Simulation summary

Crystal	Case	Theory	Remark	Onset temperature of the ALD window in a scan from 50 to 400 °C [°C]
thermal ALD of Ni on Ni(111) from Ni(CH2CHCH2)Cp, then O3, then H2	doses: 10 Pa for 2 s then 100 Pa for 10 s then 100 Pa for 10 s, with 5 s purges	a mean-field microkinetic model on rev-vdW-DF2 (worse than guessing on published processes)	this model missed its lab check; may miss an oxide, with no Hubbard U; the model has no sink for the precursor's carbon, so any that stays limits growth; the precursor may go on decomposing, so the real window may end far lower; the film may be impure; the window has gaps	125